{"formula": "Rb5Pu3O12", "sg": "P-62m", "xc": "r²SCAN", "cell volume per atom [Å³/atom]": 18.8}
{"formula": "Ba2Ag2TeSF2", "sg": "P4mm", "xc": "r²SCAN", "cell volume per atom [Å³/atom]": 23.1}
{"formula": "CdSb2", "sg": "P-3m1", "xc": "r2SCAN+rVV10", "cell volume per atom [Å³/atom]": 27.6}
{"formula": "CaHf(PO4)2", "sg": "P-3m1", "xc": "r²SCAN", "cell volume per atom [Å³/atom]": 13.1}
{"formula": "V6CrRu5", "sg": "Immm", "xc": "r²SCAN", "cell volume per atom [Å³/atom]": 13.3}
{"formula": "Sr4Sn4O11", "sg": "Pm", "xc": "r²SCAN", "cell volume per atom [Å³/atom]": 14.0}
{"formula": "MgAg3Zn4", "sg": "Immm", "xc": "r²SCAN", "cell volume per atom [Å³/atom]": 15.8}
{"formula": "Y8P3S4", "sg": "C2/m", "xc": "r²SCAN", "cell volume per atom [Å³/atom]": 23.0}